Simulation summary

Compound  Space group  Case  Method  Remark  Result
MnNaCs2H6  P-3m1  Va_H^{×} defect, simulation box of 30 atoms  vdW-DF-cx  -  net spin magnetization integrated over the cell 6.998 Bohr magnetons; maximum spin magnetic moment on a single atom 2.770 Bohr magnetons
PdMnP  P-62m  -  HSE  -  D(E) averaged from about 0.4 eV below to about 0.4 eV above E_F 0.332 states/eV per atom; spin polarization near E_F -4.91 %; maximum spin magnetic moment on a single atom 3.361 Bohr magnetons
ZrCoSi  Pnma  Al substituting for Si, 1 in 8  vdW-DF-C09  -  D(E) averaged from about 0.4 eV below to about 0.4 eV above E_F 0.712 states/eV per atom
Cd4AlZn7S12  Cm  close pair  MACE-MPA-0+D3(BJ) (machine-learned potential)  -  E_int of the pair (< 0 for attraction) 0.507 eV
(100)-oriented SnAu2SrS4 surface  I222  16.2-Å-thick slab  HSE03  -  electron affinity χ 4.2 eV
Rh2NiS4  I4_1/amd  Br_S defect, on 1 of 16 sublattice sites  HSE  doubtful: it includes the strain energy of another functional's geometry  ΔE_sub 0.5 eV
Fe9S8  Fm-3m  -  SevenNet-l3i5 (machine-learned potential)  -  bulk modulus 155 GPa
CuCrTi3Te8  R3m  -  HSE  -  magnetic moment 0.2 μ_B/atom
(11-20)-oriented Zr2MgN surface  R3m  4.9-Å-thick slab  r²SCAN+rVV10  -  surface energy σ 1.9 J/m^2
(010)-oriented SnAg2Sc2S6 surface  C2/m  11.2-Å-thick slab  GGA-PBEsol  -  valence band maximum below the vacuum level 5.4 eV
(110)-oriented Sn3Se4 surface  C2/m  3.8-Å-thick slab  HSE  -  electron affinity χ 4.5 eV
(10-10)-oriented Ti2Si surface  P6_3/mmc  11.4-Å-thick slab  HSEsol  -  calculated bandgap 0.0 eV
YLaO2Te  I4mm  As_Te defect, on 1 of 5 sublattice sites  PBEsol+SOC  doubtful: differences from other cells or methods may come from unequal k-meshes, smearings or other settings  maximum spin magnetic moment on a single atom 0.190 Bohr magnetons
In2SnS  I-42d  (110) surface, 8.8 Å film  MS0  -  calculated bandgap 0.8 eV
In2Pt8CeLa  P-4m2  -  HSE  -  calculated bandgap 0.0 eV
YRh2Ga2  -  (100) film, about 8 Å thick (on the ordered crystal's own axes), with Ge for the outermost Ga  WC  -  D(E) averaged from about 0.2 eV below to about 0.2 eV above E_F 0.655 states/eV per atom